{"compound": "MoIn4", "space_group": "Im-3m", "method": "r2SCAN+rVV10", "mean atomic volume [Å3/atom]": 25.4}